SnTiY (space group P4/nmm, tetragonal) by DFT-r2SCAN → volume-normalized absorption cross section of a small nanosphere in water (400–700 nm) 17 μm²/μm³, volume-normalized absorption cross section of a small nanosphere in water (700–1350 nm) 5.2 μm²/μm³
Ru5NiNb6 (space group C2/m, monoclinic) by DFT-r2SCAN → volume-normalized absorption cross section of a small nanosphere in water (400–700 nm) 8.1 μm²/μm³, volume-normalized absorption cross section of a small nanosphere in water (700–1350 nm) 3.3 μm²/μm³